Calculated properties

- Sc2AsTe [P63/mmc]: GGA-PBEsol B_0 83 GPa
- La5AuTe4 [I4/m, tetragonal]: r²SCAN B_0 57 GPa
- aluminum orthotantalate [P2/c, monoclinic]: r²SCAN B_0 231 GPa
- Re3CN [P63mc, hexagonal]: r²SCAN B_0 409 GPa
- HoCrO3 [Pnma]: r²SCAN+U B_0 213 GPa
- Sr6Sn2NF [Fm-3m, cubic]: r²SCAN B_0 41 GPa
- Ti3O3N2 [Cmcm, orthorhombic]: r²SCAN B_0 198 GPa
- Y4Sb3Te5 [P-4m2]: r²SCAN+rVV10 B_0 67 GPa
- W5TeO18 [P-3, trigonal]: r²SCAN+U B_0 65 GPa
- Zr3BN [Cmcm, orthorhombic]: r²SCAN B_0 175 GPa
- SrHgHfZrO6 [Pc, monoclinic]: r²SCAN B_0 145 GPa
- CuCdGe3As5 [Cc, monoclinic]: r²SCAN+rVV10 B_0 70 GPa
- SnSbSe3 [P-3m1, trigonal]: r²SCAN B_0 24 GPa
- Pt2SiS6 [R-3, rhombohedral]: r²SCAN+rVV10 B_0 48 GPa
- Sn2GeTe3 [Cmc21, orthorhombic]: r²SCAN+rVV10 B_0 25 GPa
- K11Bi5O12 [Cm, monoclinic]: r²SCAN+rVV10 B_0 33 GPa
- TlIn3P4 [P-43m, cubic]: r²SCAN+rVV10 B_0 67 GPa
- Mn2PtO6 [P21212, orthorhombic]: r²SCAN+U B_0 233 GPa
- alpha-tellurium(IV) oxide [P41212, tetragonal]: r²SCAN B_0 40 GPa; vs experiment: bulk modulus = 46 GPa
- Bi2FeScO6 [P21, monoclinic]: r²SCAN B_0 87 GPa
- LuBiSe2 [R-3m]: r²SCAN+rVV10 B_0 53 GPa
- V2IrC [R-3m, rhombohedral]: r²SCAN B_0 291 GPa
- Hg2Mo2As3PSe4 [Pm, monoclinic]: r²SCAN+rVV10 B_0 38 GPa
- IrSbS3 [Pnma]: r²SCAN B_0 56 GPa